Calculated properties

formula & symmetry & theory & remark & relative adsorption energy Ead(O) − Ead(CO) at the RPBE level [eV] \\
\hline
rhombohedral Li2Pt2In & R-3m & RPBE & +1.18 eV on another face & 1.79 \\